PBEsol gives Sc4Ti2MgZnN2 (I4/mmm, tetragonal) (remark: without LO-TO splitting) a top optical phonon of 546 cm-1. optB88-vdW predicts that NiAs-type SnCu (P63/mmc) (+3% shear strain between [0001] and [11-20]) (remark: without LO-TO splitting) has a top optical phonon of 193 cm-1. PBEsol predicts that V2Nb3N5 (P-6m2, hexagonal) (remark: without LO-TO splitting) has a top optical phonon of 643 cm-1. HSE06 predicts that HfTi2N2 (Immm, orthorhombic) (remark: without LO-TO splitting) has a top optical phonon of 627 cm-1. GFN1-xTB (tight binding) predicts that ordered Sn0.375Ge0.625 (Pmm2, orthorhombic) (remark: without LO-TO splitting) has a top optical phonon of 237 cm-1. MACE-MPA-0+D3(BJ) (machine-learned potential) gives Tl2BaCd2O4 (C2/m, monoclinic) (remark: without LO-TO splitting) a top optical phonon of 476 cm-1. PET-OMAD-S (machine-learned potential) predicts that BaCa4Cd (P4/mmm, tetragonal) ((001) biaxial strain, ε = +3%) (remark: without LO-TO splitting) has a top optical phonon of 166 cm-1. r²SCAN predicts that TlPSSe2 (Immm, orthorhombic) (fixed CsPSSe2 cell) (remark: without LO-TO splitting) has a top optical phonon of 506 cm-1. HSEsol predicts that In2PdNi (P4/mmm, tetragonal) (applied [001]–[100] shear of +6.75%) (remark: without LO-TO splitting) has a top optical phonon of 218 cm-1. PET-MAD-S 1.6 (machine-learned potential) predicts that TiRh2Al3 (Pm, monoclinic) (remark: without LO-TO splitting) has a top optical phonon of 413 cm-1. PBEsol predicts that SrLaAgIn (F-43m) (remark: without LO-TO splitting) has a top optical phonon of 124 cm-1. MACE-MPA-0 (machine-learned potential) gives ordered Mg0.25Cd0.75Te (P3m1, trigonal) (uniaxial strain ε = +1% along [1-100]) (remark: without LO-TO splitting) a top optical phonon of 236 cm-1. PET-OMAD-S (machine-learned potential) predicts that Hf3GeO8 (Pmmm, orthorhombic) (remark: without LO-TO splitting) has a top optical phonon of 834 cm-1. PBEsol gives Ti2Ru3Al (P4/mmm, tetragonal) (+3.6% equibiaxial strain in (001), other strain components zero) (remark: without LO-TO splitting) a top optical phonon of 347 cm-1. r²SCAN predicts that Sc2S3 (scandium(III) sulfide) (R-3, rhombohedral) (remark: without LO-TO splitting) has a top optical phonon of 353 cm-1. optB88-vdW gives KIrTe2 (P-3m1, trigonal) (remark: without LO-TO splitting) a top optical phonon of 173 cm-1. PBEsol predicts that ordered Ga0.75Al0.25As (Amm2, orthorhombic) (remark: without LO-TO splitting) has a top optical phonon of 362 cm-1. r²SCAN gives ordered Ga0.75Al0.25N (R3m, rhombohedral) (remark: without LO-TO splitting) a top optical phonon of 785 cm-1. PBEsol gives ordered MgSe0.5Te0.5 (P3m1, trigonal) (at 6 GPa) (remark: without LO-TO splitting) a top optical phonon of 336 cm-1. PBEsol predicts that ZnAlGaSe2STe (P1, triclinic) (remark: without LO-TO splitting) has a top optical phonon of 399 cm-1. Measurements on Cu3PS4 (Pmn21) find a highest zone-centre phonon of 539 cm⁻¹ (298 K, A' mode, IR and Raman). r²SCAN+D3(BJ) gives enargite-type copper thiophosphate (remark: without LO-TO splitting) a top optical phonon of 508 cm-1. r²SCAN gives Ga2Se2Te (I41md, tetragonal) (+1% strain along [001], no Poisson relaxation) (remark: without LO-TO splitting) a top optical phonon of 284 cm-1. rVV10 gives SnAs2Se2Te2 (R3m, rhombohedral) (fixed SnSb2Se2Te2 cell) (remark: without LO-TO splitting) a top optical phonon of 165 cm-1. r²SCAN gives Sc2MoAl2Ga (C2/m) (remark: without LO-TO splitting) a top optical phonon of 428 cm-1. MACE-MPA-0 (machine-learned potential) gives VAu4 (I4/mmm, tetragonal) (+3% equibiaxial strain in (001), other strain components zero) (remark: without LO-TO splitting) a top optical phonon of 174 cm-1. When unstrained PbWO4 (scheelite, I41/a) is measured, the highest zone-centre phonon is 905 cm⁻¹ (Ag W-O stretch, Raman). PBEsol predicts that PbWO4 (lead tungstate) (I41/a, tetragonal) (fixed CaWO4 cell) (remark: without LO-TO splitting) has a top optical phonon of 919 cm-1. r²SCAN gives GaAl3As3Sb (Cm) (-1% biaxial strain in the (100) plane) (remark: without LO-TO splitting) a top optical phonon of 365 cm-1. HSE06 gives Rb2CsKAg4S4 (C2/m, monoclinic) ((100) biaxial strain, ε = +2%) (remark: without LO-TO splitting) a top optical phonon of 246 cm-1. rVV10 gives GeZr4S3Se7 (P3m1, trigonal) (fixed HfZr4S3Se7 cell) (remark: without LO-TO splitting) a top optical phonon of 301 cm-1. PBEsol predicts that Al3P2As (P3m1) (+1.5% uniaxial strain along [1-100]) (remark: without LO-TO splitting) has a top optical phonon of 432 cm-1. When C (diamond, Fd-3m) is measured, the highest zone-centre phonon is 1332.3 cm⁻¹ (Raman). optPBE-vdW gives rhombohedral graphite (carbon) (remark: doubtful: the k-mesh, or the interpolation on it, may be too coarse; without LO-TO splitting) a top optical phonon of 1543 cm-1. BEEF-vdW predicts that K2BaS2 (I4/mmm) (remark: without LO-TO splitting) has a top optical phonon of 231 cm-1.